formula  case  theory  remark  result
dimerized Si(100) (2×1) fully covered by OH/H pairs, one per dimer, with the OH groups in line along one side of the row  N atom (in a molecule with no bond to the surface; bonded to 3 H; accepting an H bond from O, donating an H bond to O) of intact adsorbed NH3, coverage 0.85 × 10¹⁴ cm⁻²  r²SCAN ΔSCF on r²SCAN+rVV10 geometries  not checked against measurements; the surface is metastable, as it has a lower form  core-level N 1s binding-energy shift (relative to N bonded to 3 H in gaseous NH3) -1.33 eV; initial-state part of the N 1s shift (relative to N bonded to 3 H in gaseous NH3) 0.73 eV; final-state (screening) part of the N 1s shift (relative to N bonded to 3 H in gaseous NH3) -2.06 eV
low-cristobalite SiO2 (101) facet terminated by single silanols at 4.9/nm²  N atom (in a molecule with no bond to the surface; bonded to 2 C and Hf; one of 4 alike) of intact adsorbed Hf(NEtMe)4, coverage 0.61 × 10¹⁴ cm⁻²  HSE06 ΔSCF on r²SCAN+rVV10 geometries  not checked against measurements; at best metastable, as a reacted form is lower  core-level N 1s binding-energy shift (relative to N bonded to 2 C and Hf in gaseous Hf(NEtMe)4) 0.18 eV
bare β-Si3N4(0001)  N atom (bonded to 2 C and Sn, and to Si of the surface; one of 2 alike) of intact adsorbed Sn(NMe2)4, coverage 0.67 per nm²  PBEsol ΔSCF on r²SCAN+rVV10 geometries  not checked against measurements; the surface is metastable, as it has a lower form  core-level N 1s binding-energy shift (relative to N bonded to 2 C and Sn in gaseous Sn(NMe2)4) 1.62 eV
Si3N4 on polar-face GaN  N atom (bonded to 4 Ga at 1.93 to 1.98 Å; 3.1 Å from the defect's centre; 6.0 Å into the GaN from the interface at the N face (000-1) of GaN) at an N vacancy (charge +1; 6.0 Å into the GaN from the interface at the N face (000-1) of GaN) in a stack  PBEsol ΔSCF on HSE06 geometries  atoms' shifts narrowly missed their lab check; one small model of the interface  core-level N 1s binding-energy shift (relative to the same atom without the defect) 0.38 eV; initial-state part of the N 1s shift (relative to the same atom without the defect) 0.49 eV; final-state (screening) part of the N 1s shift (relative to the same atom without the defect) -0.11 eV